Calculated properties

## bare (111)-oriented copper surface, N atom (bonded to 2 C and Ti, and to Cu of the surface; one of 2 alike) of intact adsorbed Ti(NMe2)4, surface coverage 0.67 nm⁻²
PBEsol ΔSCF on r2SCAN+rVV10 geometries results
remark: not checked against measurements
core-level N 1s binding-energy shift (relative to N bonded to 2 C and Ti in gaseous Ti(NMe2)4, after adding the adsorbate-free surface's work function): 0.45 eV

## P42/nmc-phase HfO$_2$ whose cation sites are 6.25% Gd and whose O sites are 1.56% vacant, the vacancies compensating the dopant, Hf$_{30}$Gd$_2$O$_{63}$ SQS supercell, one configuration, matched to the polar phase's (001) plane at -3% biaxial strain, own lowest-energy orientation
HSE06 on r2SCAN+rVV10 geometries results
remark: not checked against measurements; 4f levels left out
highest filled level relative to the polar Pca21 film's (aligned at the anions): -0.06 eV
lowest empty level relative to the polar Pca21 film's (aligned at the anions): 0.84 eV

## SiO$_2$(101) surface (α-cristobalite) bearing 4.9 OH/nm² as single silanols, reaction O-WCl3(OH)* + H2O → O-WCl2(OH)2* + HCl (co-reactant's ligand exchange; following O-H* + WCl5 → O-WCl4* + HCl and then O-WCl4* + H2O → O-WCl3(OH)* + HCl; the grafted W is bonded to one O and one OH of the surface), 1.63 nm² slab cell
rev-vdW-DF2//r2SCAN+rVV10 results
remark: not checked against measurements
adsorption energy before reaction (negative if bound): -1.10 eV
reaction energy (from the separated reactants to the separated products): 0.16 eV
reaction energy (from the separated reactants to the separated products, at the best site found): 0.16 eV
reaction energy (from the separated reactants to the adsorbed products, before desorption): -0.22 eV
desorption energy of the gaseous product: 0.38 eV

## monoclinic ZrO2 [P21/c], C on O's site next to N on O's site, charge 0, spin 1/2, on the O site with 4 Zr at a mean 2.21 Å and the O site with 3 Zr at a mean 2.09 Å, about C1 symmetry, nucleus: N with 1 C at 1.41 Å and 3 Zr at 2.11 to 2.56 Å, part of the defect and with the most spin
DD-PBE0 on HSE06 geometries results
remark: this charge is never the stable one
isotropic ¹⁴N hyperfine coupling a: 13.5 MHz
axial ¹⁴N hyperfine coupling b (A∥ = a + 2b): 17.7 MHz
quadrupole coupling eQVzz/h of ¹⁴N: -2.60 MHz
net spin on the atom (in its Voronoi cell): 0.355 electrons

## wurtzite gallium(III) nitride [P6$_3$mc], complex of substitutional Si on the Ga site and a missing Ga atom, charge 0, C1 symmetry, local vibrational mode: the 7th highest of 7, in a phonon gap
r²SCAN results
remark: the ground state's spin is unsure
angle of the motion from the c axis (for the defect's Si): 21 degrees

## As-doped InP (F-43m, 3.1×10²⁰ cm⁻³, 1.56% of P sites substituted), periodic impurity array (q = 0), undoped r2SCAN+rVV10 latt. params., w/o SOC
TASK on r2SCAN geometries results
remark: not checked against measurements
dopant scattering potential for electrons (rms matrix element times cell volume, between states 0.93 Å⁻¹ apart and 0.88 eV from the band edge): 12 eV Å³

## hydroxylated α-Al2O3(0001), with 15.3 bridging OH per nm², surface O atom (bonded to 2 Al, and to Si of the adsorbate; level with the adsorbate-free surface's top heavy atom; one of 2 alike) beside the adsorbed product of the step O-H* + O-SiH3* → (O)2SiH2* + H2 (earlier: SiH3(NiPr2) binds at O-H and loses NiPr2 as HNiPr2), coverage 0.73 per nm²
r2SCAN ΔSCF on r2SCAN+rVV10 geometries results
remark: its lab check passed, but had no case like this; the product may have lower forms
core-level O 1s binding energy (from the vacuum level of the adsorbate-free surface, calibrated to one measured line): 535.05 eV
core-level O 1s binding-energy shift (relative to the substrate's own line): 0.81 eV
initial-state part of the O 1s shift (relative to the substrate's own line): 0.39 eV
final-state (screening) part of the O 1s shift (relative to the substrate's own line): 0.42 eV

## reaction SiH3N(CH3)2* → N(CH3)2* + SiH3* on Si-terminated MnP-type RhSi(011) (axes b < a < c) precovered with 10.1 F per nm², simulation cell of 1.58 nm² in the surface plane
optB88-vdW//rev-vdW-DF2 results
remark: the same calculation in rev-vdW-DF2 missed its lab check on clean surfaces' barriers; the layer has a lower arrangement that the search missed; the barrier may be far too high, as the path may not begin at the reactant's lowest pose; the surface itself rearranges; counts from the reactant's rearranged layer; the top may be too high, as its layer is in a higher form than the reactant's; may include a further rebuilding of the surface; any barrier to entering the layer is left out; only an estimate, as no saddle converged; further bonds break past the saddle
energy of the transition state relative to the gas-phase reactant: -0.75 eV